Calculated properties

Br on O's site in HfZrO4 (P-1) (an ordered alloy, on the 2i site with 1 Hf + 2 Zr + 1 O neighbours at a mean 2.20 Å) was studied in DFT (r2SCAN), where its Q_Bader(Br), q = +1 equals -0.59 e. Br on Ge's site in GeSi3 (P-4m2) (an ordered alloy) was studied in DFT (r2SCAN) (remark: may be far off, from a poor partition), where its Q_Bader(Br), q = +1 equals -0.51 e and its Q_Bader(Br), q = 0 equals -0.53 e. Within DFT (r2SCAN), a bromine dopant on an oxygen site in monoclinic HfO2 (P2_1/c) (on the 4e site with 3 Hf + 1 O neighbours at a mean 2.19 Å) is found to have a Q_Bader(Br), q = +1 of -0.60 e.